We ran r²SCAN on a chlorine dopant on an oxygen site (Cl_{O}) (next to 2 Ag) in orthorhombic barium silver oxide Ba2AgO3 in Immm (1 out of 15) and found that its substitution energy is 1.20 eV.